{"formula": "gas-phase conversion of Si(CH₃)₄ to Si(CH₃)₃(SCH₃) via protonolysis by CH₃SH with release of CH₄", "xc": "ωB97X-D3(BJ)", "Si-S distance (new bond in the first product) [Å]": 2.14, "Si-S Mayer bond order (new bond in the first product)": 1.10, "Hirshfeld charge on the Si in the first product [e]": 0.35, "H-C distance (new bond in the second product) [Å]": 1.10, "H-C Mayer bond order (new bond in the second product)": 1.00}